Simulation summary

| Compound | Space group | Theory | Result |
|---|---|---|---|
| orthorhombic NaHoSiO4 | Pnma, no. 62 | DFT (r2SCAN) | m_h* along b 1.5 mₑ; hole effective mass along [001] 3.8 mₑ |
| LiUI6 | C2 | hybrid DFT (HSE06) | computed smallest direct band-gap energy E_g,dir 1.69 eV |
| Ba2In6Sn | P-3m1 | DFT (r2SCAN) | absolute value of eQV_zz/h at the indium nucleus 168 MHz; highest NQR transition frequency for In 26.9 MHz; EFG V_zz (Sn) -2.06 ×10²¹ V/m²; Sn-site field-gradient asymmetry parameter 0.00 |
| orthorhombic GdAcO3 | Pnma, no. 62 | DFT (r2SCAN) | formation energy per atom -3.65 eV atom⁻¹ |
| tetragonal Tl3Zn2Cl2F5 | I4/mmm, no. 139 | r2SCAN+rVV10 | V/N 17.6 Å³/atom |
| BaAg2O2 | I41/amd | DFT (r2SCAN) | EFG V_zz (Ag) -21.6 ×10²¹ V/m²; Ag-site field-gradient asymmetry parameter 0.47; EFG V_zz (Ba) -13.8 ×10²¹ V/m²; Ba-site field-gradient asymmetry parameter 0.00; absolute value of eQV_zz/h at the barium nucleus 78.8 MHz; highest NQR transition frequency for Ba 39.4 MHz |
| triclinic C7H7BBr2O4 | P-1, no. 2 | r2SCAN+rVV10 | 2p-projected electron count per O site in the occupied bands 4.9; occupied O 2p band centre relative to the VBM -4.00 eV; 4p-projected electron count per Br site in the occupied bands 5.0; occupied Br 4p band centre relative to the VBM -2.10 eV |
| tetragonal Ni4Pt5 | I4/mmm, no. 139 | DFT (r2SCAN) | imaginary part of the dielectric constant due to interband transitions at 3 eV 12; imaginary part of the dielectric constant due to interband transitions at 5 eV 5.2 |
| Rb2CdCr2O8·2H2O | P-1 | DFT (r2SCAN) | formation energy per atom -1.68 eV atom⁻¹ |
| tetragonal K2NiCl4 | I4/mmm, no. 139 | r2SCAN+U+rVV10 | formation energy per atom -1.72 eV atom⁻¹ |
| tetragonal ytterbium nickel borocarbide (YbNi2B2C) | I4/mmm, no. 139 | DFT (r2SCAN) | plasma energy ħω_p 3.08 eV; square root of the mean-square Fermi velocity 3.01 ×10⁵ m/s; ρ_0 × λ 17.0 ×10⁻¹⁶ Ω m²; smallest intraband plasma frequency 3.04 eV; ω_p,max 3.11 eV; product of resistivity and electron mean free path along the most favourable axis 16.7 ×10⁻¹⁶ Ω m² |
| Ca3TeO6 | P21/c | hybrid DFT (HSE06) | computed smallest direct band-gap energy E_g,dir 5.75 eV; computed energy gap including spin-orbit interaction 5.46 eV; computed lowest direct energy gap with spin–orbit effects 5.75 eV |
| titanite-type CaGe2O5 | C2/c, no. 15 | DFT (r2SCAN) | electron density-of-states effective mass 0.36 mₑ; effective density of states in the conduction band at room temperature 5.4e+18 cm^-3; splitting between the lowest and second-lowest conduction bands 2.46 eV; effective hole mass 3.2 mₑ; density of states effective mass of holes 6.0 mₑ; valence-band effective DOS at room temperature 3.7e+20 cm^-3 |
| monoclinic La4TcCl5 | C2/m, no. 12 | r2SCAN+rVV10 | 5d-projected electron count per La site in the occupied bands 1.8; La 5d-band center vs. E_F (occupied states) -2.77 eV; 4f-projected electron count per La site in the occupied bands 0.2; La 4f-band center vs. E_F (occupied states) -2.34 eV; 4d-projected electron count per Tc site in the occupied bands 6.2; Tc 4d-band center vs. E_F (occupied states) -1.77 eV |
| AsBr5Cl6 | P-1 | r2SCAN+rVV10 shifted to the HSE06 gap | RI (long-wavelength limit) 2.23; optical permittivity ε_opt 4.96; real refractive index (589 nm) 2.50; birefringence Δn at long wavelengths 0.801; birefringence at 589 nm 1.062; direct optical absorption onset E_onset at 1 μm⁻¹ 2.15 eV |
| monoclinic Rb4AuHCl2 | P2/m, no. 10 | r2SCAN+rVV10 | formation energy per atom -1.22 eV atom⁻¹ |